Calculated properties

## CaOsS$_3$ [Pm-3m, cubic]
GGA-PBE results
DOS near E$_F$ (about ±0.2 eV): 0.975 states/eV per atom
spin polarization near the Fermi level: 18.77 %
largest atomic spin magnetic moment: 1.158 μ_B
total-energy difference E − E_I4/mcm: 323.3 meV atom⁻¹

## Te$_3$V$_2$ [R-3, rhombohedral], (0001) plane strained biaxially by +2%
r2SCAN meta-GGA results
DOS near E$_F$ (about ±0.2 eV): 0.799 states/eV per atom
spin polarization near the Fermi level: 90.37 %
largest atomic spin magnetic moment: 2.230 μ_B

## CrNbTe$_4$, sheet, strained +1% along both in-plane axes
GGA-PBE results
DOS near E$_F$ (about ±0.2 eV): 0.433 states/eV per atom
spin polarization near the Fermi level: -15.68 %
largest atomic spin magnetic moment: 2.706 μ_B
strain energy: 1.210 meV atom⁻¹
avg. in-plane σ$_{2D}$ (tension > 0): 0.553 N/m

## ZrAs [Fm-3m]
r2SCAN meta-GGA results
DOS near E$_F$ (about ±0.2 eV): 0.501 states/eV per atom
average Fermi velocity: 7.421 10⁵ m/s